Calculated properties

HSE06+D3(BJ) predicts that OsO$_{2}$Cl$_{2}$ [No. 139] has a density of states within about 0.2 eV of the Fermi level of 0.470 states/eV per atom, a spin polarisation near the Fermi level of -49.89 % and a largest spin moment on one atom of 0.292 μB.
DFT-r2SCAN gives Al incorporated on the Ge sublattice (Al$_{\mathrm{Ge}}$) in Ba$_{5}$Ge$_{2}$Bi [No. 69] (1 out of 8) a lattice constant a of 12.59 Å, a lattice constant b of 12.57 Å, a lattice constant c of 16.38 Å, a mean distance from the doped site to its nearest neighbour of 2.725 Å and a change in volume per atom of 0.746 %.
DFT-PBEsol gives Zn incorporated on the In sublattice (Zn$_{\mathrm{In}}$) (site 1 of 4) in RhIn$_{5}$ [No. 51] (1 out of 20) a density of states within about 0.4 eV of the Fermi level of 0.366 states/eV per atom.
DFT-r2SCAN predicts that Cr$_{3}$W$_{2}$ [No. 12] has a lattice constant a of 12.31 Å, a lattice constant b of 4.200 Å, a lattice constant c of 5.206 Å, a density of 13.05 g/cm³, a mean distance to the nearest neighbour of 2.560 Å and a β of the conventional cell of 98.17 °.
mBEEF gives Ca incorporated on the Y sublattice (Ca$_{\mathrm{Y}}$) (site 1 of 2) in LaY$_{2}$Sc$_{3}$O$_{9}$ [No. 1] (1 out of 4) (remark: doubtful: it includes the strain energy of another functional's geometry) a substitution energy of 3.77 eV.
DFT-r2SCAN predicts that Pd substituting for Zn in chalcopyrite ZnSiP2 [I-42d] (1 in 8) has a lattice constant a of 5.366 Å, a lattice constant c of 10.50 Å, a mean distance from the doped site to its 4 nearest neighbours of 2.352 Å and a change in volume per atom of -0.164 %.
SOGGA predicts that Zn$_{2}$NBr [No. 33] (remark: doubtful: it includes the strain energy of another functional's geometry) has an energy of formation of -0.43 eV/atom.
rev-vdW-DF2 predicts that MgZn$_{3}$S$_{2}$Te$_{2}$ [No. 6] (remark: doubtful: it includes the strain energy of another functional's geometry) has an energy of formation of -0.69 eV/atom.